Calculated properties

Crystal	Symmetry	Method	Result	lab value
Ta6Ga5	P63/mmc	r²SCAN	crystal density 12.82 g cm⁻³; energy relative to the most stable decomposition products 80 meV atom⁻¹; atomization energy per atom 5.85 eV/atom; DOS(EF) 0.46 per eV per atom	-
Zn5SeS4	I-4m2	r²SCAN+rVV10	crystal density 4.45 g cm⁻³; energy relative to the most stable decomposition products 6 meV atom⁻¹; atomization energy per atom 3.28 eV/atom	-
OsAl	Pm-3m	GGA-PBEsol	crystal density 13.46 g cm⁻³; energy relative to the most stable decomposition products 44 meV atom⁻¹; DOS(EF) 0.64 per eV per atom	density 13.288 g/cm³ (X-ray)
β-FeMoO4	-	r²SCAN+U	crystal density 4.33 g cm⁻³; energy relative to the most stable decomposition products 19 meV atom⁻¹	density 4.368 g/cm³ (β (MnMoO4 type, monoclinic), X-ray density)
Pb2EuI6	R-3m	r²SCAN+rVV10	crystal density 5.73 g cm⁻³; energy relative to the most stable decomposition products 4 meV atom⁻¹; atomization energy per atom 3.03 eV/atom	-
MgRu2P	Cmcm	r²SCAN	crystal density 7.49 g cm⁻³; energy relative to the most stable decomposition products 14 meV atom⁻¹; atomization energy per atom 4.93 eV/atom; DOS(EF) 0.43 per eV per atom	-
LaPd	Cmcm	r²SCAN	crystal density 7.96 g cm⁻³; energy relative to the most stable decomposition products -62 meV atom⁻¹; atomization energy per atom 4.86 eV/atom; DOS(EF) 0.71 per eV per atom	-
K5AsS4Br2	Amm2	r²SCAN+rVV10	crystal density 2.41 g cm⁻³; energy relative to the most stable decomposition products 62 meV atom⁻¹; atomization energy per atom 3.21 eV/atom	-